PbB2SiO6 in R-3 | PBEsol (remark: without LO-TO splitting) | highest zone-center phonon frequency 1240 cm⁻¹
GaAl3AsSb3 in P3m1, -1.2% uniaxial strain along [0001] | r2SCAN+SOC | volume 27.6 Å³ per atom
ZnTe in P6422, +4.5% shear strain between [0001] and [1-100] | PBEsol | lowest optical phonon at the zone centre (negative if imaginary) 42.74 cm⁻¹
BaRuRhP2 in I-4m2 | AM05 | volume 19.4 Å³ per atom
Pb3Zn2Se5 in R3m | rVV10 | mean electron effective mass 0.18 electron masses
MgPb2Br5Cl in Cm | PET-OMat-S (machine-learned potential) | formation energy -1.30 eV per atom
AgRhSnS4 in Imma | TASK | hole mass (harmonic mean over directions) 0.780 m_e
YNiAuZn in R3m | r2SCAN | density 9.295 g/cm³ | mean distance to the nearest neighbour 2.614 Å | lattice constant a 4.277 Å | lattice constant c 13.87 Å | mean distance from the Au site to its 10 nearest neighbours 2.805 Å
CsCd2 in Imma | TASK | computed band gap 0.00 eV
NaLiSeO4 in I-4 | HSE06 | computed band gap 6.23 eV
In2Si2Te3S3 in Cm | rVV10 | shear modulus (Hill average) 14.95 GPa | Young's modulus (Hill average) 38.45 GPa | highest zone-centre vibration of the computed cell 503.8 cm⁻¹ | energy of mixing from InSiTe3 and InSiS3 in the P-31m structure 14.57 meV/atom | Poisson's ratio (Hill average) 0.286
Y6Ru4AgAu in I4/mmm | r2SCAN | volume 20.8 Å³ per atom